Task: estimate the DFT (PBEsol) result for Ni2CuSe6 (space group C2/m) (+1% uniaxial strain along [010]).
Answer: unit-cell edge length b 3.603 Å